Na5UO6 (space group C2/m) was studied in r2SCAN, where its volume equals 13.0 Å3/atom.
TiAgZn2 (space group P4/mmm) was studied in r2SCAN, where its volume equals 15.5 Å3/atom.